tetragonal Ag4CuIn (P4/mmm, No. 123); r²SCAN+D3(BJ) (remark: doubtful); density of states within about 0.4 eV of the Fermi level 0.288 states/eV per atom
Cu2HgGeS3Te (Cm), Sb substituting for Te, 1 in 4; GGA-PBEsol (remark: doubtful); net spin moment of the cell 0.198 μB; largest spin moment on one atom 0.029 μB
tetragonal Mg3SnSe4(100) slab (I-42m, No. 121), d_slab = 9.2 Å; r2SCAN meta-GGA; surface energy 0.85 J/m²
monoclinic ordered Al0.75In0.25Br3 (C2, No. 5); PBEsol+D3 (remark: doubtful: it includes the strain energy of another functional's geometry); energy of mixing from InBr3 and AlBr3 in the C2/m structure 4.347 meV/atom
tetragonal CaNiPN (P4/nmm, No. 129); GGA-PBEsol; formation energy -1.07 eV per atom
TiCu4 (I4/m); r2SCAN meta-GGA; lattice constant a 5.800 Å; lattice constant c 3.661 Å; density 8.145 g/cm³; mean distance to the nearest neighbour 2.574 Å; mean distance from Ti to its 12 nearest neighbours 2.596 Å [measured: a = 5.84, c = 3.62 Å (α, D1a, MoNi4 type)]
monoclinic SiS2 (silicon disulfide) (P21/c, No. 14), molybdenum atom occupying a silicon lattice site, sublattice concentration 1/12; r²SCAN+rVV10; net spin moment of the cell 2 μB; largest spin moment on one atom 1.303 μB
cubic perovskite KTO, strontium atom occupying a potassium lattice site, 25% Sr doping; r2SCAN meta-GGA; lattice constant a 4.000 Å; mean distance from the doped site to its 12 nearest neighbours 2.789 Å; change in volume per atom 0.739 %
rhombohedral In3Al2PSb4 (R3m, No. 160), germanium atom occupying an antimony lattice site (site 2 of 4), sublattice concentration 1/16; HSE06 hybrid DFT; computed widest gap near the Fermi level 0.227 eV; computed gap between filled and empty levels 0.000 eV
Ba2FeBiO6 (Fm-3m), (110) surface, 8.7 Å film; GGA-PBEsol (remark: not the ground state); largest spin moment on one atom 3.691 μB
tetragonal Ta3Ir3RuAl (I4/mmm, No. 139); optB86b-vdW (remark: doubtful: it includes the strain energy of another functional's geometry); formation energy -0.63 eV per atom
tetragonal Fr2RbNbTe4 (I-42m, No. 121); HSEsol; computed smallest direct gap 1.886 eV
monoclinic RuRh2Co2Al5 (Cm, No. 8), germanium atom occupying an aluminum lattice site (next to 6 Al, 3 Co, 4 Rh and 1 Ru), sublattice concentration 1/15; r2SCAN meta-GGA; substitution energy 1.34 eV
TlSe-type In0.5Ga0.5Te (I4/mcm, No. 140); HSE06 hybrid DFT; computed widest gap near the Fermi level 0.222 eV; computed gap between filled and empty levels 0.222 eV
Ba2Mg2ScBi4 (C2/m); MACE-MPA-0 (machine-learned potential); lowest optical phonon at the zone centre (negative if imaginary) 48.01 cm⁻¹
Co3Ag2Al (C2/m); r2SCAN meta-GGA; density of states within about 0.2 eV of the Fermi level 0.503 states/eV per atom; spin polarisation near the Fermi level -46.21 %; largest spin moment on one atom 1.954 μB